one Pt adatom on free-standing monolayer 1H-MoS2 with a 21.8° pentagon-heptagon tilt boundary containing Mo-Mo bonds, at the energy maximum along the penetration reaction coordinate | r2SCAN+rVV10 | out-of-plane distance from the center plane of the sheet: 0.13 Å | atoms-in-molecules (AIM) charge on Pt: -0.42 e | Hirshfeld magnetic moment of Pt: 0.00 μB | total magnetic moment: 0 μB | r_min(Pt–S): 2.37 Å | r_min(Pt–Mo): 2.48 Å
reaction chain-C6* → CCCCC* + C* on Ni/Si-terminated NiSi(111), chain-C6: a chain of bare carbon atoms | optB88-vdW//rev-vdW-DF2 (remark: not checked against measurements; the surface itself rearranges) | ΔE_r (each adsorbed species calculated separately): 0.11 eV